Calculations on a short-circuited W(110)/Hf₀.₅Zr₀.₅O₂(001)/W(110) capacitor with a polar Pca2_1 film (8 cation planes thick, ordered alloy, bcc W strained to fit the film, abrupt single-domain model, polarization counted from cubic fluorite, with 1/2 O removed and 1/2 N added for each outermost cation at its top interface, polarized away from the top interface) with r²SCAN+rVV10 (remark: the same calculation in HSE06 missed its lab check) yield an electron barrier (interface that the polarization points away from) of 1.67 eV, an electron barrier (interface that the polarization points toward) of 1.91 eV, a hole barrier (interface that the polarization points away from) of 2.95 eV and a hole barrier (interface that the polarization points toward) of 2.71 eV.